Simulation summary

Ti(CH3CH(CH3)O)4 adsorbed on Si-terminated C54-TiSi2(111)
functional: detailed balance with unit sticking on r2SCAN+rVV10//rev-vdW-DF2
remark: the same calculation in rev-vdW-DF2 missed its lab check on binding energies
log10 k_des(200 °C) in s⁻¹: -0.4
log10 k_des(300 °C) in s⁻¹: 3.3
log10 k_des(400 °C) in s⁻¹: 5.9

CH2CCHCHCHCCH adsorbed on Rh(100)
functional: detailed balance with unit sticking on RPBE//rev-vdW-DF2
remark: the same calculation in rev-vdW-DF2 missed its lab check on binding energies
log10 k_des(200 °C) in s⁻¹: -24.3
log10 k_des(300 °C) in s⁻¹: -16.3
log10 k_des(400 °C) in s⁻¹: -10.7

cyclo-CH(SiI3)CHCHCHCH/Ti5Si3(0001) (Si/Ti termination)
functional: detailed balance with unit sticking on rev-vdW-DF2
remark: this method missed its lab check on binding energies; the program warned about an electronic state; some starts fell apart, so it may be short-lived
log10 k_des(200 °C) in s⁻¹: -6.9
log10 k_des(300 °C) in s⁻¹: -2.3
log10 k_des(400 °C) in s⁻¹: 0.9

AlH2I on the Al-terminated (10-11) surface of Ni2Al3
functional: detailed balance with unit sticking on r2SCAN+rVV10//rev-vdW-DF2
remark: the same calculation in rev-vdW-DF2 missed its lab check on binding energies
log10 k_des(200 °C) in s⁻¹: -10.8
log10 k_des(300 °C) in s⁻¹: -6.0
log10 k_des(400 °C) in s⁻¹: -2.7

C2H4 adsorbed on the Ir (100) facet
functional: detailed balance with unit sticking on optB88-vdW//rev-vdW-DF2
remark: the same calculation in rev-vdW-DF2 missed its lab check on binding energies
log10 k_des(200 °C) in s⁻¹: -0.1
log10 k_des(300 °C) in s⁻¹: 2.8
log10 k_des(400 °C) in s⁻¹: 4.8

Al(C2H5)Cl2 adsorbed on θ-CuAl2(101) (Al/Cu-terminated)
functional: detailed balance with unit sticking on RPBE//rev-vdW-DF2
remark: the same calculation in rev-vdW-DF2 missed its lab check on binding energies
log10 k_des(200 °C) in s⁻¹: 12.2
log10 k_des(300 °C) in s⁻¹: 13.1
log10 k_des(400 °C) in s⁻¹: 13.6

Al(EtCp) adsorbed on Al/Ru-terminated RuAl(110)
functional: detailed balance with unit sticking on rev-vdW-DF2
remark: this method missed its lab check on binding energies
log10 k_des(200 °C) in s⁻¹: -15.7
log10 k_des(300 °C) in s⁻¹: -9.8
log10 k_des(400 °C) in s⁻¹: -5.7

ZrBr4 adsorbate on D0₂₃-type ZrAl3(110), Al termination
functional: detailed balance with unit sticking on optB88-vdW//rev-vdW-DF2
remark: the same calculation in rev-vdW-DF2 missed its lab check on binding energies
log10 k_des(200 °C) in s⁻¹: -8.2
log10 k_des(300 °C) in s⁻¹: -3.7
log10 k_des(400 °C) in s⁻¹: -0.6

AlH2(iPr-amd) adsorbed on Al-terminated NiAl(100), iPr-amd: N,N'-diisopropylacetamidinate
functional: detailed balance with unit sticking on rev-vdW-DF2
remark: this method missed its lab check on binding energies; some starts fell apart, so it may be short-lived
log10 k_des(200 °C) in s⁻¹: -11.4
log10 k_des(300 °C) in s⁻¹: -5.7
log10 k_des(400 °C) in s⁻¹: -1.8

Al(hfac)I2 adsorbed on Al/Cu-terminated η2-CuAl(001) (axes b < c < a), hfac: hexafluoroacetylacetonate
functional: detailed balance with unit sticking on r2SCAN+rVV10//rev-vdW-DF2
remark: the same calculation in rev-vdW-DF2 missed its lab check on binding energies
log10 k_des(200 °C) in s⁻¹: -14.3
log10 k_des(300 °C) in s⁻¹: -8.5
log10 k_des(400 °C) in s⁻¹: -4.4